First-principles data

With r2SCAN meta-GGA, we obtain for the N_P–H_i complex in 3C-GaP (charge -1, atom: P with 4 Ga at 2.33 to 2.41 Å, 2.8 Å from the defect) a net Bader charge on P in the ground state of -0.79 e and a change in P Bader charge relative to the perfect crystal of 0.01 e. Calculations on a Zn atom (bonded to 4 O; 1.75 Å from the defect) at an O vacancy with one H 4.2 Å away (charge -1; as H on metal; the missing O was bonded to 2 In and 2 Ga; the metals nearest to the vacant site are In at 1.6 Å, Zn at 1.8 Å, Ga at 1.9 Å, Ga at 3.1 Å and Ga at 3.6 Å) in amorphous 2:3:1 indium-gallium-zinc oxide with HSE06 on r²SCAN geometries (remark: such values missed their lab check; a learned potential made the glass; it may ionize in a larger cell; metals trap two of the electrons, and in HSE06 such forms are almost never as stable as charge +1) yield a C_Q(⁶⁷Zn) of -15.6 MHz. Calculations on the etch step (*Si)(*SiH)2Si• + COF2(g) → (*Si)(*SiH)2SiF + COF(g) (the dangling bond taking F from COF2) on Si(110) with a monolayer of H (one on each outermost Si atom) (1.25 nm² cell) with transition-state theory on HSE06-D3(BJ)//r²SCAN+rVV10 (remark: this method missed its lab check on barriers; semilocal DFT tends to lower or remove radicals' barriers) yield a log10 reaction rate (s⁻¹ per free site, from gas, 1 Torr, 25 °C) of -18.0, a log10 reaction rate (s⁻¹ per free site, from gas, 1 Torr, 250 °C) of -9.1, a log10 reaction rate (s⁻¹ per free site, from gas, 1 Torr, 600 °C) of -4.1, a log10 of the rate constant in s⁻¹ for reaction from the adsorbed state at 25 °C of -10.2 and a log10 of the rate constant in s⁻¹ for reaction from the adsorbed state at 250 °C of -0.4. Calculations on the band of the rock of CH3 bonded to N (the 3rd highest in wavenumber of 4 such; 2 modes per cell) at the reacting site after the step O-H* + SiMe2(NMe2)2 → O-SiMe(NMe2)2* + CH4 on alpha-cristobalite SiO2 (101) surface carrying 4.9 × 10¹⁴ single silanols/cm² (1.6 nm² cell) with DFT (PBEsol) (remark: not checked against measurements; the product may have lower forms) yield a surface-normal component of the infrared intensity per cell of 1.2 km/mol. With DD-PBE0 on HSE06 geometries, we obtain for the C_O–S_O complex in beta-Ga2O3 (C2/m) (charge +1, spin 1/2, on the O site with 3 Ga at a mean 1.91 Å and the O site with 3 Ga at a mean 1.91 Å, about C1 symmetry, nucleus: Ga with 3 O at 1.82 to 1.88 Å and 1 C at 1.94 Å, 1.94 Å from the atom with the most spin) (remark: this charge is never the stable one; the isotropic part lacks core polarization) an isotropic hf interaction constant a of ⁶⁹Ga of -47.8 MHz and a ⁶⁹Ga anisotropic hyperfine parameter b (A∥ = a + 2b) of 7.15 MHz. Calculations on an intermediate in the gas-phase ligand metathesis VOCl3 + AlI3 → VOCl2I + AlClI2 (singlet, with both the old and the new bonds) with PW6B95-D3(BJ)//ωB97X-D3(BJ) (remark: not checked against measurements) yield a 298 K enthalpy referenced to the isolated reactants of -48.8 kJ/mol. Calculations on the transition state of the gas-phase ligand exchange Sn(CH3)4 + SiH3N(CH3)2 → Sn(N(CH3)2)(CH3)3 + SiH3CH3 (singlet path) with ωB97X-D3(BJ) yield an imaginary frequency magnitude of 224 cm⁻¹ and a Hirshfeld partial charge summed over the first reactant's atoms of -0.06 e. With HSE06 on r²SCAN geometries, we obtain for the recoil ejection of HfF from the surface of hydroxylated monoclinic HfO2(001), with 7.6 bridging OH per nm², then modified (OH replaced by F: 0.9 per nm²) (kick along the outward normal to the group HfF as a whole with ligands that it shared with its neighbours, which has 5 Hf-O and 1 F-Hf bonds to the surface and whose Hf lies 1.75 Å below the highest atom, 1.06 nm² cell at 0 K) (remark: not checked against measurements) an unrelaxed removal energy of neutral HfF (all atoms fixed) of 20.52 eV. Calculations on the etch step (*Ge)(*GeH)Ge(OH)2 + HF(g) → (*GeH)GeF(OH)2 + *GeH (HF breaking the Ge-Ge back bond; once the site has reacted with 1 H2O) on Ge(110), with one H on each top Ge atom (1.36 nm² cell) with r²SCAN+rVV10 (remark: its k-points omit Γ, so the gap may be too wide) yield a highest occupied level of the slab relative to the vacuum level before reaction of -5.01 eV and a vacuum-referenced lowest unoccupied eigenvalue of the slab prior to the step of -2.98 eV. With r2SCAN meta-GGA, we obtain for an O atom (bonded to 4 Zn; 3.95 Å from the defect) at interstitial H (charge -1; as a hydroxyl; nearest metals Zn at 2.5 Å, Zn at 2.5 Å, In at 2.7 Å, In at 2.9 Å and Zn at 3.0 Å) in amorphous In-Zn-O with In:Zn = 1:2 (remark: not checked against measurements; a learned potential made the glass; it may ionize in a larger cell; metals trap two of the electrons, and in HSE06 such forms are almost never as stable as charge +1; includes a lasting rearrangement of the glass; without the cell's charged background, about 0.2 eV higher per unit of positive charge; with the core hole its sign may differ) an initial-state chemical shift of the O 1s binding energy from its mean in the defect-free film of 0.53 eV and a ΔE_B(O 1s, initial state) with respect to the same site in the defect-free cell of 0.32 eV. With PBE0-D3(BJ)/SMD//B3LYP-D4, we obtain for H3PO4-induced splitting of Si(OSiH3)F2-OSiH3 (SiO2 model cluster) at its Si–O bond under aqueous conditions (6 further explicit waters, etchant at 1 mol/L, associative path) (remark: this method missed its lab check) a ΔG of the reactant complex vs. separated reactants (25 °C) of 31.8 kJ/mol, a Gibbs free energy of the first transition state (Si-O bond formation and 2 H transfers) relative to the separated reactants at 25 °C of 56.0 kJ/mol, a free-energy difference at 25 °C (first intermediate, an adduct, minus separated reactants) of 38.3 kJ/mol, a free energy at 25 °C of the second activated complex (3 hydrogen transfers) relative to the sum of the individual reactant free energies of 60.3 kJ/mol, a Gibbs free energy change from the separated reactants to the second intermediate, an adduct, at 25 °C of 64.8 kJ/mol and a ΔG(TS3, Si–O cleavage) vs. separated reactants at 25 °C of 69.1 kJ/mol. Calculations on ZrO2 (polar orthorhombic Pca2₁) doped with Er on 6.25% of the cation sublattice and charge-balanced by vacancies on 1.56% of O sites (clamped to the polar phase's (111) plane at -2% biaxial strain, in its own lowest orientation, one quasi-random Zr30Er2O63 cell) with r2SCAN meta-GGA (remark: not checked against measurements; 4f levels left out) yield a calculated energy gap (counting any defect levels) of 3.8 eV. Calculations on atomic Si on the stepped Rh(211) surface (1.4 Si atoms/nm², most stable site) with rev-vdW-DF2 yield a maximum displacement of the host atoms of 0.17 Å and a host-lattice strain energy of 0.18 eV. Calculations on the point defect Ta_Ga in cubic ordered Ga0.25Al0.75P (P-43m) (an ordered alloy) with HSE06 hybrid DFT yield a distance between Ta and its nearest neighbor P in the +2 charge state of 2.40 Å, a Ta dopant offset from the lattice site at q = +2 of 0.02 Å, a distance between Ta and its nearest neighbor P in the +1 charge state of 2.41 Å, a Ta dopant offset from the lattice site at q = +1 of 0.01 Å, a distance between Ta and its nearest neighbor P in the 0 charge state of 2.44 Å and a Ta dopant offset from the lattice site at q = 0 of 0.01 Å. Calculations on a Ga atom (with a share of the trapped electrons; neighbours O at 1.89, 2.01 and 2.04 Å; nearest metal Zn at 2.61 Å; 1.65 Å from the defect) at an O vacancy holding one H (charge -1; as H on metal; the missing O was bonded to 1 Ga and 3 Zn; nearest metals Ga at 1.7 Å, Zn at 1.9 Å, Zn at 2.1 Å, Zn at 2.3 Å and Ga at 3.5 Å) in amorphous Ga-Zn-O with Ga:Zn = 1:2 with r2SCAN meta-GGA (remark: not checked against measurements; a learned potential made the glass; metals trap two of the electrons, and in HSE06 such forms are almost never as stable as charge +1; without the cell's charged background, about 0.2 eV higher per unit of positive charge; with the core hole its sign may differ) yield an initial-state chemical shift of the Ga 1s binding energy from its mean in the defect-free film of 0.07 eV and a ΔE_B(Ga 1s, initial state) with respect to the same site in the defect-free cell of -0.44 eV. With transition-state theory on RPBE//r²SCAN+rVV10, we obtain for the etch step HF(g) → F (on 1 Ru) + H (on 3 Ru) (HF breaking its H-F bond) on clean Ru(10-10) (0.92 nm² cell) (remark: not checked against measurements; its electronic state is in doubt; r2SCAN+rVV10's magnetism here may be an artefact) a log10 of the rate per empty site in s⁻¹ for gas-phase reactant at 1 Torr crossing the barrier at 600 °C of 2.2.